{"compound": "V_Si near the interface of SiO2 on the 4H polytype of SiC, (1-100) face", "system": "1.9 Å into the 4H-SiC from interface 1, at a site bonded to 4 C", "method": "hybrid DFT (HSE06)", "remark": "one site in one model; this method missed its lab check", "Franck–Condon level for -2 → -3 above the valence band top of 4H-SiC [eV]": 3.47, "E(q = -3, geometry of q = -2) − E(q = -3, relaxed geometry) [eV]": 0.45, "Franck–Condon level for -3 → -2 above the valence band top of 4H-SiC [eV]": 2.62, "E(q = -2, geometry of q = -3) − E(q = -2, relaxed geometry) [eV]": 0.40, "ΔQ between the relaxed geometries of charge states -2 and -3 [amu^½ Å]": 1.0}